WCo5 (P-62m); EAM (force field); volume: 11.9 Å³/atom
YScN2 (R3m), neutral N interstitial, 48-atom cell; LDA; calculated gap between filled and empty levels: 0.000 eV
CrRhAs (P31m), vanadium on the chromium site, 1 in every 9 substituted; r²SCAN (remark: not the ground state); density of states within about 0.4 eV of the Fermi level: 0.538 states/eV per atom; spin polarisation near the Fermi level: 37.03 %; net spin moment of the cell: 33.1 μB; largest spin moment on one atom: 3.635 μB
Ta3Pd7Au2 (I4/mmm), tungsten on the tantalum site (next to 12 Pd), 1 in every 6 substituted; HSE03; density of states within about 0.4 eV of the Fermi level: 0.447 states/eV per atom